DFT results

tetragonal Nb$_{4}$VRu$_{5}$ (P4/mmm) | r2SCAN | interband ε$_{2}$ at 0.5 eV: 103 | interband ε$_{2}$ at 0.75 eV: 44 | interband ε$_{2}$ at 1 eV: 34 | interband ε$_{2}$ at 1.25 eV: 31 | interband ε$_{2}$ at 1.5 eV: 30 | interband ε$_{2}$ at 2 eV: 32
TlAuS2 (P4/mbm) | r2SCAN+rVV10 | L* (CIELAB colour): 67 | CIE a*: 1 | CIELAB b*: 3 | chroma C*: 3
trigonal K$_{2}$Ge$_{4}$O$_{7}$ (P-3m1) | r2SCAN | electron band mass: 0.80 m0
monoclinic Rb$_{4}$AgI$_{2}$Br (P2/m) | r2SCAN+rVV10 | enthalpy of formation: -1.27 eV per atom